Calculated properties

Crystal; Space group; System; Functional; Mean outward shift of the defect site's first shell of neighbours [Å]; Largest shift of a host atom [Å]
Ge1 N4 Si1 Sn1; Pm; neutral V_{Sn} defect (site 1 of 2), 28-atom supercell; PBE; -0.221; 0.511